Q: What does DFT-LDA give for TiW (space group P42/mmc) (remark: doubtful: it includes the strain energy of another functional's geometry)?
A: The E − E(Fd$\bar{3}$m ordering) is 5.813 meV/atom.

Q: What does r2SCAN meta-GGA give for the Nb-W compound NbW (space group P4/nmm, No. 129) (remark: doubtful)?
A: The E − E(Fd$\bar{3}$m ordering) is 21.93 meV/atom.